- ScZr2Be3Si3 (P-62m): r²SCAN net magnetic moment μ 0.00 μ_B/atom
- orthorhombic Al1 Ir1 Mn3(012) slab (P2₁2₁2₁): r²SCAN surface energy γ 1.98 J/m^2
- trigonal Bi4 F3 I1 O1 Te3 (P3m1): r²SCAN D_calc 7.57 g/cm^3, formation energy with respect to competing phases 152 meV atom⁻¹, cohesive energy 2.98 eV per atom
- Ti2CoPd5 (Cmcm): GGA-PBEsol net magnetic moment μ 0.09 μ_B/atom
- orthorhombic Co3 Ge3 Zr1 (Cmcm): r²SCAN net magnetic moment μ 0.41 μ_B/atom
- trigonal Ge2 O6 Ru1 (P-31m): r²SCAN D_calc 6.52 g/cm^3, cohesive energy 4.95 eV per atom, total DOS at the Fermi energy 0.101 per eV per atom
- rhombohedral Be1 Ni3 Si4 (R-3m): r²SCAN G-modulus 101 GPa, Young modulus 255 GPa
- Ti2CrSn4 (Cmce): r²SCAN E_form -0.15 eV per atom
- NiSe (P4/nmm): r2SCAN+rVV10 D_calc 6.42 g/cm^3, formation energy with respect to competing phases 95 meV atom⁻¹, cohesive energy 4.05 eV per atom, total DOS at the Fermi energy 0.57 per eV per atom [experiment: NiSe (phase not stated): density 7.2 g/cm³ (300 K), cohesive energy 728 kJ/mol (heats of formation)]
- orthorhombic Ca2 Pb1 Te3 (Immm), light: 638, lifetime: 1, gap: HSE06, bands: semilocal: HSE06, with r2SCAN's spin-orbit correction calculated band gap Eg in the photovoltaic cell 1.73 eV
- orthorhombic B3 Ni1 Ti2 (Cmcm): r²SCAN D_calc 5.47 g/cm^3, formation energy with respect to competing phases 25 meV atom⁻¹, cohesive energy 6.35 eV per atom, total DOS at the Fermi energy 0.28 per eV per atom
- monoclinic Mn1 O5 Sr2 Y1 (P2₁/m): r2SCAN+U net magnetic moment μ 0.00 μ_B/atom
- orthorhombic Mo1 O3 Y1 (Pnma): r²SCAN G-modulus 72 GPa, Young modulus 191 GPa
- orthorhombic B2 Co4 Ta1 W1 (Amm2): r²SCAN largest atomic magnetic moment 1.06 μB, net magnetization 0.00 T, magnitude of the spin polarisation P at the Fermi energy 0.00 %, ferromagnetic stabilization energy relative to the lowest competing magnetic order -38 meV per magnetic atom
- triclinic O1 S3 Sn2 (P-1): r2SCAN+rVV10 D_calc 4.63 g/cm^3, formation energy with respect to competing phases 115 meV atom⁻¹, cohesive energy 3.93 eV per atom
- rhombohedral Ba2 O11 P2 Tc2 (R-3m): HSE net magnetic moment μ 0.00 μ_B/atom